DFT results

Crystal	System	Method	Remark	ΔG⦵ at 25 °C [kJ/mol]
aqueous conversion of [MoO2(C9H6NO)(OH)(H2O)] (distorted octahedral, singlet, ligand bound by 1 phenolic O and 1 ring N) to [MoO2(C9H6NO)(OH)] (trigonal bipyramidal, singlet, ligand bound by 1 phenolic O and 1 ring N)	balanced by liquid water; ligand, in any protonation state: 8-hydroxyquinolinate	ωB97M-V/SMD//B3LYP-D4 with no outer waters	not checked against measurements	0.9
aqueous conversion of [MoO2(C2H3O3)(OH)(H2O)] (distorted octahedral, singlet, ligand bound by 1 alcohol OH and 1 carboxyl O, protonated at coordinated alcohol O) to [MoO2(C2H2O3)(H2O)2] (octahedral, singlet, ligand bound by 1 alcohol O and 1 carboxyl O)	balanced by liquid water; ligand, in any protonation state: glycolate	PBE0-D3(BJ)/SMD//B3LYP-D4 with no outer waters	not checked against measurements	7.5
aqueous conversion of [TeO2(OH)2]²⁻ (seesaw, singlet) to [TeO3]²⁻ (trigonal pyramidal, singlet)	reaction balanced with liquid water	PBE0-D3(BJ)/SMD//B3LYP-D4 with no outer waters	not checked against measurements	-12.3
aqueous conversion of [Ga(NH3)3(OH)(H2O)2]²⁺ (octahedral, singlet) to [Ga(NH3)3(OH)]²⁺ (tetrahedral, singlet)	reaction balanced with liquid water	PBE0-D3(BJ)/SMD//B3LYP-D4 with no outer waters	not checked against measurements	-10.1
the aqueous conversion of [ZnI(H2O)5]⁺ (octahedral, singlet) to [ZnI(H2O)4]⁺ (trigonal bipyramidal, singlet)	balanced by liquid water	PBE0-D3(BJ)/SMD//B3LYP-D4 with no outer waters	not checked against measurements	-4.7
aqueous conversion of [Cd(C2H8N2)(H2O)4]²⁺ (octahedral, singlet, ligand bound by 2 amine N) to [Cd(C2H8N2)(H2O)3]²⁺ (trigonal bipyramidal, singlet, ligand bound by 2 amine N)	balanced by liquid water; ligand, in any protonation state: ethylenediamine	LC-ωPBE-D3(BJ)/SMD//B3LYP-D4 with no outer waters	not checked against measurements	3.5
aqueous conversion of [WO(HO2)(H2O2)(O2)(OH)] (roughly pentagonal bipyramidal, singlet, ligand bound by 3 O and 2 OH, protonated at O and coordinated O ×2) to [WO(HO2)2(O2)(H2O)] (pentagonal bipyramidal, singlet, ligand bound by 4 O and 1 OH, protonated at O and coordinated O)	balanced by liquid water; ligand, in any protonation state: peroxide	ωB97M-V/SMD//B3LYP-D4 with no outer waters	not checked against measurements	1.3
aqueous conversion of [WOCl2(OH)(H2O)2] (distorted octahedral, doublet) to [WOCl2(OH)(H2O)] (square pyramidal, doublet)	reaction balanced with liquid water	PBE0-D3(BJ)/SMD//B3LYP-D4 with no outer waters	not checked against measurements	13.3